According to DFT (PBEsol), Re on Ag's site at the 1/2⟨110⟩ edge dislocation in Ag (Fm-3m) (Burgers vector 1/2⟨110⟩, line along ⟨112⟩, glide plane (111), one defect per 9.9 Å of line) has a distance from Re to its nearest atom (at the core) of 2.77 Å, a Löwdin charge of Re (at the core) of -0.44 e, a distance of its best site from the core's centre of 6.3 Å and an excess Voronoi volume of its best site in the clean core of -1.3 %.